Computed values

Q: What does rev-vdW-DF2//r2SCAN+rVV10 give for Mo(CO)6 adsorbed on amorphous SiO2 with 4.1 OH per nm² (1.45 nm² cell) (remark: not checked against measurements; one patch of a glass that a learned potential made; the slab has a lower form)?
A: The molecular adsorption energy (negative if bound) is -0.64 eV.

Q: What does optB88-vdW//r2SCAN+rVV10 give for (cyclopentadienyl)tris(dimethylamido)hafnium adsorbed on a full inhibitor layer of ethanol (bound by EtOH + OH* → C2H5O* + H2O; 5.9 per nm²), less one molecule per cell, on amorphous HfO2 with 6.7 OH per nm² (1.19 nm² cell) (remark: not checked against measurements; one patch of a glass that a learned potential made)?
A: The molecular adsorption energy (negative if bound) is -1.20 eV.